crystal	symmetry	system	functional	remark	result
AuSn5Sb4 (gold tin antimonide)	I4/mmm, #139	(100) surface plane, d_slab = 6.4 Å	SG4	-	work function 4.34 eV
Sr4IrAu	P4/mmm	(101) surface, 16.9 Å film	r2SCAN	-	work function 2.60 eV
ordered Sn0.1875Si0.3125Ge0.5	R3m, #160	neutral germanium vacancy defect (VGe) (site 8 of 8), supercell size: 48 atoms	HSE06	-	electronic density of states near the Fermi level (within about 0.4 eV) 0.116 states/eV per atom
ordered Hf0.75Zr0.25S1.75Se0.25	Pm, #6	vanadium substituting for hafnium (site 2 of 3), 1 out of 6	r2SCAN+D3(BJ)	-	a-axis length 6.273 angstrom; lattice parameter b 3.624 angstrom; unit cell dimension c 11.74 angstrom; average nearest-neighbor distance at the 6-coordinate dopant site 2.442 angstrom; change in cell volume per atom -2.754 %
ordered Ge0.125Si0.875	R-3m, #166	arsenic substituting for germanium (AsGe), +0.8% (0001) biaxial strain ({111} of the parent cubic lattice), 25% As-doped	r2SCAN+D3(BJ)	-	electronic density of states near the Fermi level (within about 0.4 eV) 0.412 states/eV per atom
ordered Sc0.6In0.2Ga0.2N	R3m, #160	neutral nitrogen vacancy defect (VN) (site 4 of 5), 40-site supercell, all Δμ = 0 relative to the elemental phases	r2SCAN	-	formation enthalpy 2.92 eV
Zr3S5Te	P31m, #157	freestanding sheet, layer count 3	HSE06+D3	-	E_vac − E_CBM 5.00 eV
Zr-Ir-Pd-Al compound ZrIrPdAl	F-43m, #216	(110) surface plane, d_slab = 6.7 Å	PBEsol	-	work function 4.18 eV
La5As4Bi	I4/mmm, #139	-	r2SCAN+SOC	-	electronic density of states near the Fermi level (within about 0.2 eV) 0.073 states/eV per atom
Sc2SnN (scandium tin nitride)	P63/mmc, #194	(11-20) surface plane, d_slab = 6.5 Å	r2SCAN+SOC	-	work function 3.22 eV
ZrMoO5 (zirconium molybdenum oxide)	C2/c, #15	-	r2SCAN	-	a-axis length 8.260 angstrom; lattice parameter b 8.181 angstrom; unit cell dimension c 7.812 angstrom; conventional-cell β 119.0 deg
Ir-Co-Al compound Ir5CoAl4	-	(110)-oriented slab, roughly 8 Å in thickness, outermost Co sites occupied by Rh	r2SCAN	-	work function 5.05 eV
Fe-Pd-Ni compound FePd4Ni3	C2/m, #12	-	PBEsol	-	electronic density of states near the Fermi level (within about 0.4 eV) 1.264 states/eV per atom; spin polarization ratio near the Fermi energy -47.95 %; max. atomic spin moment ms 3.110 μ_B
Sc2SbSe	Pnma, #62	tin substituting for antimony (SnSb), 1 out of 8	PBEsol	-	electronic density of states near the Fermi level (within about 0.4 eV) 0.487 states/eV per atom
Rb2CdSnTe4	I-42m	-	HSE06	-	E_f -0.76 eV atom⁻¹
Fe-Pd-Ni compound FePdNi4	C2/m, #12	-	EAM (force field)	-	bulk elastic modulus 152 GPa
CrInBF6	P1, #1	-	PBEsol	-	Hill-averaged shear modulus GH 6.34 GPa; modulus of elasticity (Hill average) 16.30 GPa; max. atomic spin moment ms 3.065 μ_B; Poisson's ratio from the Hill-averaged bulk and shear moduli 0.286
Ca2ZrPd9	P4/mmm	neutral Pd vacancy (site 3 of 4), 24-atom cell	r2SCAN	-	electronic density of states near the Fermi level (within about 0.4 eV) 0.484 states/eV per atom
Pt-Cu compound Pt7Cu4	P-1, #2	(010) surface plane, d_slab = 13.8 Å	HSE06	-	theoretical E_gap 0.00 eV
Y5PtAu4	P4/mmm	(110) surface, 5.0 Å film	vdW-DF3-opt2	-	work function 3.53 eV
Ti2SiAsTe2	P-4m2, #115	freestanding sheet, layer count 3	rVV10	-	theoretical E_gap 0.00 eV
Mg-Zr-Rh-Al compound MgZrRhAl	F-43m, #216	mercury substituting for aluminum (HgAl), 1 out of 8	SevenNet-0 (machine-learned potential)	-	substitutional energy 0.99 eV
TlOCl	Pmmn, #59	freestanding sheet, layer count 3	HSE06+D3	-	theoretical E_gap 2.06 eV
AuCu2In4	C2/m	(100) surface, 3.6 Å film	HISS	doubtful	work function 3.97 eV